First-principles data

1. C dangling bond (backed by three Si, a C adatom over a second-layer C) with added H near the interface of SiO2 on the polar faces of 4H-SiC, 0.4 Å into the amorphous SiO2 from interface 1, the Si face, (0001), of 4H-SiC against SiO2: HSE06 hybrid DFT (remark: one site in one model; a lower structure may be missing; the defect moves or rebonds away from this site; this method missed its lab check) E(+2/0) − EV in terms of the 4H-SiC valence band edge 0.52 eV